{"compound": "(100)-oriented TiSi surface", "space_group": "#65", "system": "7.3 Å thin film", "method": "r2SCAN meta-GGA", "work function Φ [eV]": 3.92}